{"compound": "Mn2Co2Ni2Au2N", "space_group": "Fmmm", "method": "HSE", "remark": "doubtful: it includes the strain energy of another functional's geometry", "energy of mixing from Mn2Ni4Au2N and Mn2Co4Au2N in the I4/mmm structure [meV/atom]": -7.235}